Pca2₁ HfO2 with 6.25% Y on cation sites, compensated by vacancies on 1.56% of O sites, εxx = εyy = +2% referred to the polar phase's (001) plane, this phase's own lowest-energy orientation, one SQS realization, Hf30Y2O63 by r2SCAN+rVV10 → crystal volume per cation-sublattice site 34.18 Å^3, half the trace of the in-plane stress tensor (tensile positive) 5.8 GPa
H-saturated Si(001)-(2×1) with in-plane strain εxx = εyy = −3.0%, neutral Al atom on Si's site, cell area 2.22 nm² by r2SCAN+rVV10 → change in the cell's outward dipole (with Al in the sixth atomic layer, from the slab with Al in the ninth atomic layer) -0.03 e Å, change in the cell's outward dipole (with Al in the top atomic layer, without that site's H, from the slab with Al in the ninth atomic layer) 0.10 e Å
reaction NiCp(NO)(g) + SiH4(g) → NiSi(s) + 4/5 CpH(g) + CO(g) + 3/5 H2(g) + NH3(g) by CCSD(T) with measured sublimation enthalpies and rev-vdW-DF2's formation energy of the solid → ΔH_rxn(298 K) -3.35 eV
volume diffusion of scandium in rhodium by r2SCAN (remark: this method missed its lab check) → Em of the Sc–vacancy complex on Rh sites 1.83 eV
gaseous Sr(O2CH)2, name: bis(formato)strontium by G0W0@ωB97X-D3(BJ)//ωB97X-D3(BJ) → binding energy of the occupied level numbered 1 from the HOMO, degenerate sets counted once 11.2 eV
hydroxylated (-111) surface of monoclinic HfO2 with 2.3 terminal and 2.3 bridging OH groups per nm², surface Hf atom (bonded to 6 O, and to O of the adsorbate; 1.6 Å below the adsorbate-free surface's top heavy atom) beside the adsorbed product of the step O-Zr(C5H5)(NMe2)2* + H2O → O-Zr(C5H5)(NMe2)(OH)* + HNMe2 (earlier: ZrCp(NMe2)3 binds at O-H and loses NMe2 as HNMe2), adsorbed at an areal density of 0.76/nm² by r2SCAN on r2SCAN+rVV10 geometries (remark: the product may have lower forms) → Q_Bader of Hf (ground state) 2.68 e, q_Bader(Hf) with the core hole (hole charge included) 2.83 e
H adatom on Si-terminated IrSi(011) (axes b < a < c) at an Cl precoverage of 5.1 nm⁻², supercell area of 1.57 nm² by rev-vdW-DF2 (remark: this method missed its lab check on clean surfaces) → H2(g)-referenced formation energy -0.55 eV, coverage-induced change in adsorption energy from the clean surface (positive if weaker) -0.19 eV
reconstructed OH-terminated a-Al2O3 surface, recoil ejection of Al(OH) from the surface, recoil group: whole Al(OH), direction: outward normal, Al-O bonds to surface: 3, depth of group's Al below highest atom: 1.63 Å, cell: 1.11 nm², temperature: 0 K by r2SCAN molecular dynamics (remark: not checked against measurements; a learned potential made the glass; the threshold for a recoil of one of its atoms alone could be quite different) → threshold recoil energy for ejection of Al as Al(OH)2 16.7 eV
H-terminated diamond(100)-(2×1), one H per dimer atom, etch step (*C)2(*CH)CH + HCl(g) → (*C)2(*CH)CCl + H2(g) (HCl replacing H), cell area 1.01 nm² by transition-state theory on RPBE//r2SCAN+rVV10 (remark: r2SCAN+rVV10 missed its lab check on barriers) → log10 of the forward rate per vacant site (s⁻¹) from the gas at a reactant partial pressure of 1 Torr and 25 °C -48.2, log10 of the forward rate per vacant site (s⁻¹) from the gas at a reactant partial pressure of 1 Torr and 250 °C -25.6, log10 of the forward rate per vacant site (s⁻¹) from the gas at a reactant partial pressure of 1 Torr and 600 °C -13.3
AlN(10-10), with one OH on each top Al and one H on each top N, reaction O-H* + ZnEt2 → O-ZnEt* + C2H6 (first ligand exchange), 0.93 nm² cell by transition-state theory on HSE06-D3(BJ)//r2SCAN+rVV10 (remark: r2SCAN+rVV10 missed its lab check on barriers) → base-10 logarithm of the forward reaction rate constant (s⁻¹) from the adsorbed complex at 100 °C 4.6, base-10 logarithm of the forward reaction rate constant (s⁻¹) from the adsorbed complex at 200 °C 6.5, base-10 logarithm of the forward reaction rate constant (s⁻¹) from the adsorbed complex at 300 °C 7.7, base-10 logarithm of the forward reaction rate constant (s⁻¹) from the adsorbed complex at 400 °C 8.6
shorted MIM capacitor with a wurtzite Al0.67Sc0.33N(0001) dielectric and Pt(111) electrodes, 8 cation planes thick, ordered alloy with zigzag chains of the rarer cation, fcc Pt strained to fit the film, single domain, with 1/3 O added for each outermost cation at its top interface, polarized away from the top interface by TASK on r2SCAN+rVV10 geometries (remark: not checked against measurements; an interface reacted) → out-of-plane electric field in the film (negative when opposite to the polarization) 4.5 MV/cm
ferroelectric Pca2_1 Hf0.5Zr0.5O2(001) film sandwiched between Ta-terminated TaN(111) electrodes under short-circuit conditions, 8 cation planes thick, ordered alloy, rock-salt TaN strained to fit the film, abrupt single-domain model, polarization counted from cubic fluorite, with 1 O added for each outermost cation at its top interface, polarized away from the top interface, planes counted from the interface that the polarization points away from by r2SCAN+rVV10 (remark: not checked against measurements) → g(EF) for cation layer 7 0.0079 per eV per cation, g(EF) for cation layer 8 0.16 per eV per cation
outward P diffusion step at the Al3Sc(111) surface terminated by Al and Sc, P coverage 1.1 nm⁻², lowest-energy subsurface site (depth ≤ 2.15 Å) → lowest-energy adsorption site by r2SCAN+rVV10 + harmonic transition-state theory on rescaled rev-vdW-DF2 geometries and vibrations (remark: not checked against measurements; a host atom moved far off its site; metastable, as a structure with a displaced host atom lies over 1 eV lower; the saddle leads to a state with a displaced host atom) → log₁₀ k (T = 200 °C, k in s⁻¹) 10.9, log₁₀ k (T = 300 °C, k in s⁻¹) 11.3, log₁₀ k (T = 400 °C, k in s⁻¹) 11.5
polar orthorhombic (Pca21) Hf0.5Zr0.5O2 with Li on 6.25% of the cation sites and compensating vacancies on 4.69% of the O sites, stress-free, one quasi-random Hf15Zr15Li2O61 cell, uniform polarization reversal through the tetragonal structure by HSE06 on r2SCAN+rVV10 geometries (remark: not checked against measurements; the polar phase is strongly distorted) → transition-state energy for polarization switching, relative to the initial polar state 13.2 meV per formula unit
amorphous In-Zn oxide (In:Zn = 1:5), Zn atom (bonded to 4 O; 3.10 Å from the defect) at interstitial H (charge -1; as a hydroxyl; nearest metals Zn at 2.4 Å, Zn at 2.5 Å, Zn at 2.7 Å, Zn at 2.8 Å and Zn at 2.8 Å) by LAK on r2SCAN geometries (remark: such values missed their lab check; a learned potential made the glass; it may ionize in a larger cell; metals trap two of the electrons, and in HSE06 such forms are almost never as stable as charge +1) → QCC C_Q for Zn-67 20.4 MHz
the aqueous cleavage of the Si-Ge bond of SiH3-GeH3 (a cluster model of SiGe) by water (helped by H3PO4), 3 further explicit waters, etchant at 1 mol/L, direct path with no adduct by r2SCAN-D4/SMD//B3LYP-D4 (remark: this method missed its lab check) → ΔGRC relative to isolated reactants (T = 25 °C) 29.5 kJ mol⁻¹, G_rel(TS1) for Si-O formation, Si-Ge scission and H transfer (T = 25 °C, separated reactants = 0) 115.5 kJ mol⁻¹, Gibbs free energy change from the separated reactants to the bond-cleaved intermediate bearing a new group on the central atom at 25 °C 97.6 kJ mol⁻¹, Gibbs free energy of the product complex relative to the separated reactants at 25 °C -28.5 kJ mol⁻¹
Hf(MeCp)N adsorbed on Hf/N-terminated HfN(100) by rev-vdW-DF2 → Hf–N bond length in the adsorbate 1.93 angstrom
splitting of Zn(C2H5)2* into Zn(C2H5)* and C2H5* on the (110) face of molybdenum with preadsorbed chlorine at 8.0 × 10¹⁴ cm⁻², supercell area of 1.12 nm² by harmonic transition-state theory on r2SCAN+rVV10//rev-vdW-DF2 (remark: the same calculation in rev-vdW-DF2 missed its lab check on clean surfaces' barriers; the saddle has no imaginary mode on a rigid slab; the layer rearranges into a higher form than its reference, and a lower one may exist; may be too fast, as any rise to the separated fragments isn't counted) → common logarithm of the reaction probability per surface collision from the gas phase at 300 °C, layer blocking not included -0.9
a-InGaZnO (In:Ga:Zn = 1:3:6), Zn atom (bonded to 4 O; 3.73 Å from the defect) at an O vacancy (charge +2; the missing O was bonded to 1 Ga and 3 Zn; nearest metals Zn at 2.0 Å, Zn at 2.5 Å, Zn at 2.8 Å, Zn at 2.8 Å and Ga at 3.0 Å) by HSE06 on r2SCAN geometries (remark: such values missed their lab check; a learned potential made the glass; includes a lasting rearrangement of the glass) → QCC C_Q for Zn-67 -21.7 MHz
ferroelectric LiNbO3 [R3c], Br on O's site by HSE06 (remark: a lower state may be missing; a charge may not be stable; the host's gap is unsure; this method missed its lab check) → trap level Et − Ev (0/+1) 4.54 eV, donor ionization energy (0/+1) 0.59 eV, acceptor ionization energy (−1/0) 4.73 eV, trap depth Ec − Et (−1/0) 0.40 eV
AsH2(hmds) + e⁻ → AsH2⁻ + hmds DEA channel in the gas phase, hmds: bis(trimethylsilyl)amido by ωB97M-V//ωB97X-D3(BJ) (remark: not checked against measurements) → thermodynamic threshold energy at 0 K 1.72 eV
EtOH adsorbed on GaN(0001), with three F for every four top Ga atoms, coverage 0.95 per nm², intact by r2SCAN+rVV10 (remark: not checked against measurements; the slab has an unscreened polarization field; a bond of the surface opens) → energy of adsorption, negative when adsorption is favorable -2.11 eV
Mg substituting for Ti at the (113) twin boundary in C54 TiSi2, 2.79 solute atoms per nm², with a the shortest axis and c the longest by r2SCAN + Landauer transport (remark: this method missed its lab check on pure metals' clean boundaries; the solute changed the boundary's structure; may not be converged) → RA_doped − RA_clean 0.57 fΩ m², resistance-area product 2.24 fΩ m², mean electron reflection probability 57.4 %, Landauer conductance per unit area 0.2559 ×10¹⁵ S/m²
decomposition of Al(CH3)3Cl* to Al(CH3)2Cl* + CH3* on D0₂₃-structured (I4/mmm) ZrAl3(110) with Al termination by harmonic transition-state theory on RPBE//rev-vdW-DF2 → lg(k_fwd/s⁻¹) at 200 °C 8.2, lg(k_fwd/s⁻¹) at 300 °C 9.0, lg(k_fwd/s⁻¹) at 400 °C 9.6, log10 of the reverse rate coefficient in s⁻¹ per surface site at 300 °C, for unit coverages of the reacting species 5.3
a-InGaZnO (In:Ga:Zn = 1:3:2), Ga atom (bonded to 4 O; 3.91 Å from the defect) at an O vacancy (charge 0; the missing O was bonded to 2 Ga and 2 Zn; nearest metals Zn at 1.5 Å, Ga at 1.5 Å, Zn at 2.3 Å, Ga at 2.3 Å and Ga at 3.5 Å) by r2SCAN (remark: such values missed their lab check; a learned potential made the glass) → C_Q (e²qQ/h) of ⁷¹Ga -3.0 MHz, electric field gradient asymmetry parameter 0.68
amorphous Si3N4 with 4.3 NH2 and 4.3 NH per nm², O atom (in a molecule with no bond to the surface; bonded to C; accepting an H bond from N) of intact adsorbed acetic acid, coverage 0.86 per nm² by HSE06 ΔSCF on r2SCAN+rVV10 geometries (remark: not checked against measurements; one small patch, and a learned potential made the glass; the surface is metastable, as it has a lower form) → O 1s core-level shift (CLS) from the line of O bound to C in gas-phase AcOH -2.29 eV
otherwise saturated H/Si(110) surface, reaction Ge2H5* + H* → GeH2* + GeH4(g) (elimination from an adsorbed fragment; the group's GeH3 leaves with the other site's H, and its Ge atom bonds to that site) at two bonded surface atoms (Ge-Ge2H5 and Ge-H), cell area 1.25 nm² by transition-state theory on r2SCAN+rVV10 (remark: not checked against measurements; the saddle may be that of another motion) → barrier-crossing rate constant at 400 °C expressed as log10(k/s⁻¹) -2.2, barrier-crossing rate constant at 600 °C expressed as log10(k/s⁻¹) 1.6, barrier-crossing rate constant at 800 °C expressed as log10(k/s⁻¹) 4.1, barrier-crossing rate constant at 1000 °C expressed as log10(k/s⁻¹) 5.7
cubic iridium (Ir) [Fm-3m], cleavage through a sheet of Mn on Ir sites in the (111) plane, Mn areal density 3.91 nm⁻², i.e. 1 per 4 in-plane primitive cells, uncharged cell, interlayer spacing 2.22 Å at the cut by r2SCAN → max. atomic magnetic moment (rigid opening displacement δ = 0.25 Å) 3.67 μB, max. atomic magnetic moment (rigid opening displacement δ = 0.45 Å) 3.72 μB, max. atomic magnetic moment (rigid opening displacement δ = 0.65 Å) 3.76 μB, max. atomic magnetic moment (rigid opening displacement δ = 0.9 Å) 3.77 μB, max. atomic magnetic moment (rigid opening displacement δ = 1.4 Å) 3.78 μB, max. atomic magnetic moment (rigid opening displacement δ = 2.2 Å) 3.78 μB
cubic tungsten (W) [Pm-3n], substitutional Rh dopant (RhW), energetically preferred site among the inequivalent ones by RPBE on r2SCAN geometries (remark: not checked against measurements) → solution energy of Rh relative to bulk Rh -0.07 eV
Cu_Si in the vicinity of the SiO2/Si(001) interface, 3.6 Å from interface 1 on the Si side by TASK (remark: one site in one model) → Fermi energy relative to the Si VBM at which charge states 0 and -1 are equally stable 0.09 eV
gas-phase ion-pair formation e⁻ + Si(NMe2)3(OiPr) → Si(NMe2)2(OiPr)⁻ + NMe2⁺ (rearranged) + e⁻ by ωB97M-V//ωB97X-D3(BJ) (remark: not checked against measurements) → thermodynamic threshold energy at 0 K 8.87 eV
a-InGaZnO (In:Ga:Zn = 2:3:1), O atom (bonded to 2 In and 1 Ga; 2.77 Å from the defect) at an O vacancy holding one H (charge +1; as H on metal; the missing O was bonded to 2 In, 1 Ga and 1 Zn; nearest metals Ga at 2.1 Å, In at 2.2 Å, Zn at 2.3 Å, In at 2.9 Å and Ga at 3.5 Å) by HSE06 on r2SCAN geometries (remark: such values missed their lab check; a learned potential made the glass) → ¹⁷O C_Q 5.56 MHz